Relaxed structures from a DFT study of O at the Σ11 (113)[1-10] symmetric tilt grain boundary in fcc Ag

They can include metastable forms and reference structures, such as a clean host or a free molecule. Learned potentials proposed many of the starting structures, and made any amorphous part.

A periodic cell (Ag110O), relaxed in r2SCAN with the first 15 atoms held:
111
Lattice="7.2568 4.8136 0 -7.2568 4.8136 0 0 0 27.5464" pbc="T T T"
Ag -2.177 2.419 0
Ag 0.725 2.419 0
Ag 3.628 2.42 0
Ag -0.726 7.233 0
Ag 2.177 7.233 0
Ag -5.08 5.034 1.37
Ag -2.177 5.034 1.37
Ag 0.726 5.034 1.37
Ag 3.628 5.034 1.37
Ag 6.531 5.034 1.37
Ag -5.08 5.034 26.176
Ag -2.177 5.034 26.176
Ag 0.726 5.034 26.176
Ag 3.628 5.034 26.176
Ag 6.531 5.034 26.176
Ag -3.627 2.834 2.512
Ag -0.725 2.833 2.512
Ag 2.176 2.833 2.512
Ag -2.179 7.648 2.512
Ag 0.725 7.647 2.507
Ag 0.725 0.654 3.801
Ag -3.627 5.463 3.801
Ag -0.726 5.464 3.799
Ag 2.177 5.464 3.799
Ag 5.078 5.463 3.801
Ag -2.175 3.267 4.998
Ag 0.725 3.27 4.999
Ag 3.626 3.267 4.998
Ag -0.722 8.082 4.989
Ag 2.172 8.082 4.989
Ag -0.727 1.086 6.244
Ag -5.08 5.9 6.244
Ag -2.17 5.898 6.244
Ag 0.725 5.892 6.245
Ag 3.62 5.898 6.244
Ag -3.634 3.712 7.448
Ag 5.083 3.712 7.448
Ag -0.727 3.701 7.472
Ag 2.177 3.701 7.472
Ag 0.725 8.516 7.46
Ag -2.204 1.527 8.687
Ag 0.725 1.504 8.708
Ag -3.604 6.342 8.688
Ag -0.719 6.32 8.706
Ag 2.168 6.32 8.706
Ag -5.077 4.11 9.91
Ag 0.725 4.085 9.938
Ag -2.199 4.173 9.93
Ag 3.648 4.172 9.931
Ag -0.73 8.923 9.91
Ag -0.934 1.975 11.103
Ag 2.382 1.975 11.106
Ag 0.725 6.6 11.187
Ag -2.11 6.762 11.255
Ag 3.559 6.762 11.255
O 0.722 1.478 12.383
Ag -3.614 4.543 12.407
Ag -0.747 4.532 12.445
Ag 2.197 4.532 12.446
Ag 5.064 4.543 12.407
Ag 0.726 8.988 12.376
Ag -2.196 2.377 13.82
Ag -0.747 7.128 13.831
Ag 2.198 7.128 13.832
Ag -3.609 7.191 13.821
Ag 0.727 2.644 14.146
Ag -6.531 4.606 15.152
Ag -3.651 4.598 15.168
Ag -0.787 4.643 15.243
Ag 2.24 4.643 15.243
Ag 5.103 4.598 15.168
Ag 0.726 6.823 16.342
Ag -0.753 1.976 16.411
Ag 2.206 1.976 16.411
Ag -2.194 6.818 16.363
Ag 3.646 6.818 16.363
Ag -5.085 4.175 17.627
Ag 0.726 4.17 17.634
Ag -0.719 8.989 17.627
Ag -2.195 4.181 17.661
Ag 3.647 4.181 17.662
Ag -0.722 6.367 18.824
Ag 2.174 6.367 18.824
Ag 0.726 1.549 18.856
Ag -2.182 1.553 18.861
Ag -3.623 6.367 18.861
Ag -3.639 3.731 20.097
Ag -0.724 3.734 20.091
Ag 2.175 3.734 20.091
Ag 5.091 3.731 20.097
Ag 0.726 8.543 20.088
Ag -0.724 1.104 21.306
Ag -5.081 5.918 21.306
Ag -2.171 5.917 21.3
Ag 0.726 5.921 21.292
Ag 3.623 5.917 21.3
Ag -2.177 3.28 22.555
Ag 0.726 3.285 22.557
Ag 3.629 3.28 22.555
Ag -0.723 8.095 22.56
Ag 2.174 8.095 22.56
Ag 0.726 0.661 23.749
Ag -3.627 5.475 23.748
Ag -0.725 5.474 23.746
Ag 2.176 5.474 23.746
Ag 5.078 5.475 23.748
Ag -3.629 2.837 25.034
Ag -0.725 2.838 25.036
Ag 2.176 2.838 25.036
Ag -2.177 7.651 25.034
Ag 0.726 7.651 25.04

A periodic cell (Ag109O), relaxed in r2SCAN with the first 15 atoms held:
110
Lattice="7.2568 4.8136 0 -7.2568 4.8136 0 0 0 27.5464" pbc="T T T"
Ag -2.177 2.419 0
Ag 0.725 2.419 0
Ag 3.628 2.42 0
Ag -0.726 7.233 0
Ag 2.177 7.233 0
Ag -5.08 5.034 1.37
Ag -2.177 5.034 1.37
Ag 0.726 5.034 1.37
Ag 3.628 5.034 1.37
Ag 6.531 5.034 1.37
Ag -5.08 5.034 26.176
Ag -2.177 5.034 26.176
Ag 0.726 5.034 26.176
Ag 3.628 5.034 26.176
Ag 6.531 5.034 26.176
Ag -3.628 2.836 2.523
Ag -0.727 2.835 2.521
Ag 2.176 2.835 2.522
Ag -2.178 7.649 2.52
Ag 0.726 7.649 2.522
Ag 0.727 0.652 3.818
Ag -3.63 5.465 3.818
Ag -0.728 5.466 3.818
Ag 2.177 5.467 3.814
Ag 5.08 5.466 3.818
Ag -2.178 3.27 5.019
Ag 0.722 3.27 5.015
Ag 3.629 3.269 5.014
Ag -0.726 8.084 5.015
Ag 2.177 8.082 5.022
Ag -0.725 1.088 6.281
Ag -5.081 5.903 6.284
Ag -2.182 5.901 6.282
Ag 0.726 5.901 6.276
Ag 3.628 5.901 6.281
Ag -3.631 3.714 7.495
Ag -0.727 3.707 7.495
Ag 2.176 3.71 7.484
Ag 5.079 3.708 7.492
Ag 0.724 8.525 7.493
Ag -0.722 6.333 8.744
Ag -2.182 1.528 8.751
Ag 0.724 1.524 8.762
Ag -3.632 6.34 8.765
Ag 2.176 6.34 8.754
Ag -5.084 4.146 9.967
Ag -2.179 4.146 9.961
Ag 0.731 4.137 9.955
Ag 3.627 4.138 9.954
Ag -0.734 8.958 9.954
Ag -0.723 1.965 11.248
Ag -2.179 6.784 11.246
Ag 0.713 6.773 11.246
Ag 2.189 1.975 11.255
Ag 3.624 6.778 11.251
Ag -6.599 4.538 12.378
Ag -3.575 4.572 12.38
Ag -0.723 4.581 12.403
Ag 2.194 4.58 12.392
Ag 5.05 4.56 12.407
Ag -2.185 2.349 13.775
Ag 0.707 2.52 13.767
O -5.053 5.643 13.799
Ag 2.167 7.119 13.777
Ag -0.788 7.173 13.775
Ag -0.717 4.577 15.147
Ag 5.054 4.554 15.142
Ag -6.6 4.519 15.176
Ag -3.565 4.551 15.177
Ag 2.196 4.572 15.15
Ag -0.719 1.958 16.297
Ag 2.193 1.963 16.284
Ag -2.176 6.776 16.302
Ag 0.717 6.76 16.306
Ag 3.627 6.764 16.302
Ag -5.08 4.134 17.584
Ag -2.172 4.136 17.592
Ag 0.737 4.126 17.592
Ag 3.628 4.126 17.592
Ag -0.735 8.95 17.597
Ag -2.177 1.518 18.797
Ag 0.728 1.515 18.782
Ag -3.63 6.331 18.78
Ag -0.719 6.324 18.805
Ag 2.179 6.331 18.796
Ag -3.628 3.706 20.053
Ag -0.722 3.7 20.054
Ag 2.178 3.704 20.065
Ag 5.08 3.701 20.057
Ag 0.726 8.517 20.054
Ag -0.721 1.08 21.266
Ag -5.079 5.898 21.263
Ag -2.181 5.894 21.265
Ag 0.728 5.894 21.272
Ag 3.63 5.895 21.266
Ag -2.177 3.265 22.529
Ag 0.725 3.265 22.532
Ag 3.63 3.265 22.532
Ag -0.724 8.078 22.532
Ag 2.178 8.078 22.527
Ag 0.73 0.648 23.728
Ag -3.631 5.462 23.729
Ag -0.727 5.462 23.729
Ag 2.179 5.464 23.732
Ag 5.081 5.464 23.729
Ag -3.628 2.833 25.024
Ag -0.724 2.831 25.026
Ag 2.177 2.834 25.024
Ag -2.179 7.645 25.027
Ag 0.727 7.647 25.025

A slab (Ag110O), relaxed in r2SCAN with the first 15 atoms held:
111
Lattice="7.2568 4.8136 0 -7.2568 4.8136 0 0 0 38.93" pbc="T T F"
Ag -5.083 5.06 18.712
Ag -2.18 5.059 18.712
Ag 0.723 5.059 18.712
Ag 3.626 5.059 18.712
Ag 6.528 5.059 18.712
Ag -2.18 2.446 20.096
Ag 0.723 2.446 20.096
Ag 3.626 2.447 20.096
Ag -0.729 7.26 20.096
Ag 2.174 7.26 20.096
Ag -5.083 5.065 21.46
Ag -2.18 5.065 21.46
Ag 0.723 5.065 21.46
Ag 3.626 5.065 21.46
Ag 6.528 5.065 21.46
O -5.083 5.702 6.259
Ag -2.183 2.396 6.53
Ag 0.652 2.452 6.489
Ag 3.697 2.451 6.489
Ag -0.725 7.21 6.53
Ag 2.174 7.187 6.515
Ag -6.562 4.59 7.609
Ag -3.603 4.59 7.609
Ag -0.714 4.591 7.611
Ag 2.175 4.608 7.62
Ag 5.062 4.591 7.611
Ag -0.725 1.962 8.909
Ag 2.174 2.006 8.942
Ag -2.183 6.776 8.909
Ag 0.724 6.78 8.905
Ag 3.625 6.78 8.905
Ag -5.082 4.18 10.117
Ag -2.194 4.18 10.11
Ag 0.716 4.18 10.132
Ag 3.633 4.18 10.132
Ag -0.714 8.993 10.11
Ag -2.177 1.557 11.358
Ag 0.722 1.557 11.367
Ag -3.63 6.371 11.367
Ag -0.731 6.37 11.358
Ag 2.174 6.371 11.361
Ag -3.631 3.745 12.6
Ag -0.733 3.742 12.596
Ag 2.174 3.746 12.608
Ag 5.081 3.742 12.596
Ag 0.723 8.558 12.6
Ag -0.73 1.116 13.822
Ag -5.083 5.931 13.823
Ag -2.178 5.93 13.822
Ag 0.721 5.932 13.819
Ag 3.627 5.932 13.819
Ag -2.18 3.298 15.076
Ag 0.72 3.298 15.075
Ag 3.628 3.298 15.075
Ag -0.728 8.111 15.076
Ag 2.174 8.108 15.079
Ag 0.725 0.677 16.274
Ag -3.633 5.49 16.274
Ag -0.73 5.49 16.275
Ag 2.174 5.491 16.273
Ag 5.078 5.49 16.275
Ag -3.63 2.858 17.571
Ag -0.727 2.857 17.57
Ag 2.174 2.86 17.567
Ag -2.181 7.67 17.57
Ag 0.722 7.672 17.571
Ag -3.631 2.868 22.61
Ag -0.728 2.869 22.611
Ag 2.174 2.869 22.611
Ag -2.18 7.682 22.611
Ag 0.723 7.682 22.61
Ag 0.723 0.687 23.898
Ag -3.631 5.5 23.898
Ag -0.728 5.501 23.898
Ag 2.174 5.501 23.898
Ag 5.077 5.501 23.898
Ag -2.18 3.309 25.103
Ag 0.723 3.31 25.103
Ag 3.625 3.31 25.103
Ag -0.728 8.122 25.103
Ag 2.174 8.122 25.103
Ag -0.728 1.13 26.352
Ag -5.083 5.943 26.354
Ag -2.18 5.943 26.352
Ag 0.723 5.943 26.353
Ag 3.625 5.943 26.353
Ag -3.631 3.751 27.574
Ag -0.729 3.752 27.575
Ag 2.174 3.751 27.575
Ag 5.077 3.752 27.575
Ag 0.723 8.565 27.574
Ag -2.18 1.557 28.818
Ag 0.722 1.557 28.818
Ag -3.63 6.371 28.818
Ag -0.728 6.371 28.818
Ag 2.174 6.37 28.819
Ag -5.083 4.16 30.029
Ag -2.18 4.159 30.029
Ag 0.722 4.16 30.029
Ag 3.626 4.16 30.029
Ag -0.729 8.973 30.029
Ag -0.729 2.002 31.331
Ag 2.174 2.002 31.329
Ag -2.18 6.816 31.331
Ag 0.723 6.815 31.331
Ag 3.626 6.815 31.331
Ag -6.535 4.621 32.403
Ag -3.63 4.621 32.403
Ag -0.729 4.622 32.404
Ag 2.174 4.621 32.403
Ag 5.077 4.622 32.404

A slab (Ag110O), relaxed in r2SCAN with the first 15 atoms held:
111
Lattice="7.2568 4.8136 0 -7.2568 4.8136 0 0 0 38.93" pbc="T T F"
Ag -5.083 5.06 18.712
Ag -2.18 5.059 18.712
Ag 0.723 5.059 18.712
Ag 3.626 5.059 18.712
Ag 6.528 5.059 18.712
Ag -2.18 2.446 20.096
Ag 0.723 2.446 20.096
Ag 3.626 2.447 20.096
Ag -0.729 7.26 20.096
Ag 2.174 7.26 20.096
Ag -5.083 5.065 21.46
Ag -2.18 5.065 21.46
Ag 0.723 5.065 21.46
Ag 3.626 5.065 21.46
Ag 6.528 5.065 21.46
Ag -2.18 2.424 6.53
Ag 0.722 2.423 6.531
Ag 3.626 2.423 6.531
Ag -0.728 7.237 6.53
Ag 2.174 7.236 6.531
Ag -6.534 4.616 7.609
Ag -3.631 4.616 7.609
Ag -0.729 4.617 7.607
Ag 2.174 4.616 7.609
Ag 5.077 4.617 7.607
Ag -0.729 1.962 8.905
Ag 2.174 1.961 8.905
Ag -2.18 6.776 8.905
Ag 0.723 6.775 8.905
Ag 3.626 6.775 8.905
Ag -5.083 4.172 10.126
Ag -2.18 4.172 10.125
Ag 0.723 4.173 10.125
Ag 3.626 4.173 10.125
Ag -0.729 8.986 10.125
Ag -2.18 1.556 11.356
Ag 0.723 1.556 11.356
Ag -3.631 6.37 11.356
Ag -0.728 6.37 11.356
Ag 2.174 6.369 11.355
Ag -3.631 3.745 12.601
Ag -0.729 3.745 12.6
Ag 2.174 3.745 12.6
Ag 5.078 3.745 12.6
Ag 0.723 8.558 12.601
Ag -0.728 1.119 13.818
Ag -5.083 5.933 13.817
Ag -2.18 5.932 13.818
Ag 0.723 5.933 13.817
Ag 3.625 5.933 13.817
Ag -2.18 3.298 15.08
Ag 0.723 3.298 15.077
Ag 3.626 3.299 15.077
Ag -0.728 8.112 15.08
Ag 2.174 8.112 15.078
Ag 0.722 0.678 16.275
Ag -3.631 5.492 16.275
Ag -0.728 5.492 16.275
Ag 2.174 5.492 16.273
Ag 5.076 5.492 16.275
Ag -3.632 2.859 17.568
Ag -0.727 2.859 17.568
Ag 2.174 2.859 17.567
Ag -2.181 7.672 17.568
Ag 0.723 7.672 17.568
Ag -3.63 2.868 22.616
Ag -0.729 2.866 22.611
Ag 2.174 2.866 22.61
Ag -2.179 7.68 22.611
Ag 0.722 7.682 22.616
Ag 0.727 0.684 23.901
Ag -3.635 5.498 23.901
Ag -0.732 5.497 23.904
Ag 2.174 5.5 23.898
Ag 5.081 5.497 23.905
Ag -2.181 3.305 25.106
Ag 0.722 3.306 25.098
Ag 3.626 3.306 25.098
Ag -0.727 8.118 25.107
Ag 2.174 8.122 25.109
Ag 0.723 5.94 26.349
Ag 3.625 5.94 26.349
Ag -0.718 1.125 26.355
Ag -5.083 5.944 26.369
Ag -2.19 5.939 26.355
Ag -0.725 3.741 27.572
Ag 2.174 3.747 27.561
Ag 5.073 3.741 27.572
Ag -3.63 3.759 27.586
Ag 0.722 8.573 27.586
Ag -2.178 1.543 28.796
Ag -0.73 6.357 28.797
Ag 2.174 6.383 28.806
Ag 0.735 1.555 28.857
Ag -3.643 6.368 28.857
Ag 0.746 4.149 30.023
Ag 3.602 4.149 30.023
Ag -2.168 4.155 30.035
Ag -0.74 8.968 30.035
Ag -5.082 4.175 30.068
Ag -0.765 1.993 31.306
Ag -2.143 6.807 31.306
Ag 0.715 6.818 31.296
Ag 3.634 6.817 31.295
Ag 2.174 2.073 31.442
Ag -0.671 4.595 32.398
Ag 5.02 4.595 32.398
Ag 2.174 4.702 32.43
Ag -6.702 4.56 32.474
Ag -3.463 4.559 32.474
O -5.082 5.651 33.244

A slab (Ag109O), relaxed in r2SCAN with the first 15 atoms held:
110
Lattice="7.2568 4.8136 0 -7.2568 4.8136 0 0 0 38.93" pbc="T T F"
Ag -5.083 5.06 18.712
Ag -2.18 5.059 18.712
Ag 0.723 5.059 18.712
Ag 3.626 5.059 18.712
Ag 6.528 5.059 18.712
Ag -2.18 2.446 20.096
Ag 0.723 2.446 20.096
Ag 3.626 2.447 20.096
Ag -0.729 7.26 20.096
Ag 2.174 7.26 20.096
Ag -5.083 5.065 21.46
Ag -2.18 5.065 21.46
Ag 0.723 5.065 21.46
Ag 3.626 5.065 21.46
Ag 6.528 5.065 21.46
Ag -2.18 2.422 6.537
Ag 0.723 2.422 6.536
Ag 3.625 2.422 6.536
Ag -0.728 7.235 6.536
Ag 2.174 7.235 6.536
Ag -6.534 4.616 7.613
Ag -3.632 4.615 7.614
Ag -0.728 4.615 7.614
Ag 2.174 4.616 7.613
Ag 5.077 4.615 7.615
Ag -0.728 1.961 8.91
Ag 2.174 1.961 8.91
Ag -2.18 6.775 8.909
Ag 0.723 6.775 8.91
Ag 3.625 6.775 8.91
Ag -5.083 4.172 10.129
Ag -2.18 4.171 10.129
Ag 0.723 4.172 10.129
Ag 3.625 4.171 10.129
Ag -0.728 8.985 10.129
Ag -2.18 1.555 11.36
Ag 0.723 1.556 11.36
Ag -3.631 6.369 11.36
Ag -0.729 6.369 11.36
Ag 2.174 6.369 11.36
Ag -3.632 3.744 12.603
Ag -0.728 3.744 12.603
Ag 2.175 3.744 12.604
Ag 5.077 3.743 12.603
Ag 0.722 8.557 12.604
Ag -0.728 1.118 13.819
Ag -5.083 5.931 13.819
Ag -2.18 5.931 13.82
Ag 0.723 5.931 13.819
Ag 3.625 5.932 13.819
Ag -2.18 3.298 15.079
Ag 0.723 3.298 15.081
Ag 3.625 3.297 15.081
Ag -0.728 8.111 15.081
Ag 2.174 8.111 15.081
Ag 0.723 0.677 16.275
Ag -3.631 5.492 16.276
Ag -0.728 5.492 16.276
Ag 2.174 5.491 16.275
Ag 5.077 5.491 16.275
Ag -3.63 2.858 17.568
Ag -0.73 2.858 17.568
Ag 2.173 2.859 17.569
Ag -2.18 7.672 17.569
Ag 0.724 7.672 17.569
Ag -3.632 2.87 22.613
Ag -0.728 2.87 22.613
Ag 2.173 2.869 22.609
Ag -2.18 7.681 22.616
Ag 0.724 7.683 22.609
Ag 0.72 0.688 23.9
Ag -3.633 5.502 23.903
Ag -0.726 5.502 23.903
Ag 2.177 5.502 23.9
Ag 5.077 5.503 23.895
Ag -2.18 3.315 25.1
Ag 0.727 3.31 25.1
Ag 3.624 3.31 25.098
Ag -0.727 8.123 25.098
Ag 2.17 8.124 25.1
Ag -0.729 1.132 26.347
Ag 3.626 5.946 26.347
Ag -5.087 5.943 26.352
Ag -2.18 5.944 26.352
Ag 0.728 5.943 26.352
Ag -3.642 3.759 27.57
Ag -0.718 3.759 27.57
Ag 2.187 3.752 27.582
Ag 5.077 3.763 27.572
Ag 0.71 8.566 27.583
Ag 0.711 1.541 28.817
Ag -2.18 1.586 28.787
Ag -3.632 6.385 28.82
Ag -0.728 6.385 28.82
Ag 2.186 6.355 28.817
Ag -5.079 4.14 30.023
Ag 0.719 4.14 30.023
Ag -2.18 4.169 30.015
Ag 3.629 4.163 30.053
Ag -0.733 8.976 30.053
Ag 2.164 2.006 31.308
Ag 0.733 6.82 31.308
Ag -2.18 6.853 31.32
Ag -0.709 2.018 31.352
Ag 3.606 6.832 31.352
O 5.077 5.141 31.591
Ag -6.465 4.614 32.388
Ag 2.104 4.614 32.388
Ag -3.619 4.66 32.38
Ag -0.741 4.66 32.38
